First-principles data

crystal  symmetry  system  theory  remark  result
cubic double perovskite Sr2AlNbO6  -  under biaxial strain of +1.5% in the (001) plane  DFT (PBEsol)  doubtful  hole effective mass (harmonic mean over directions) 1.163 m0
Pt3PdTe8  R-3m  -  rMS-RPBEl  -  density of states N(E) averaged over approximately EF ± 0.4 eV 0.361 states/eV per atom
NbMo2S3Se3  P3m1  +1% uniaxial strain along [1-100]  r2SCAN+D3(BJ)  -  average transverse strain -0.233 %
Hg2ZnSb2  P3m1  -  LAK  -  density of states N(E) averaged over approximately EF ± 0.2 eV 0.397 states/eV per atom
BaCa3Mg4Sb4H4  I4mm  -  DFT (PBEsol)  -  incompressibility 40 GPa
Pd4Si  P4/nmm  -  DFT (r2SCAN)  doubtful: it includes the strain energy of another functional's geometry  E_form -0.5 eV/atom
Co2Pt3Ni2  I4mm  +2.4% [110] uniaxial strain, lateral dimensions fixed  SevenNet-0 (machine-learned potential)  -  energy relative to the unstrained structure 5.060 meV/atom; applied uniaxial stress (σ > 0 for tension) 5.164 GPa
Ga4AlAs2Sb3  Imm2  +2% (100) biaxial strain, out-of-plane dimension fixed  DFT (PBEsol)  -  energy relative to the unstrained structure 8.334 meV/atom; mean biaxial stress (tension positive) 2.575 GPa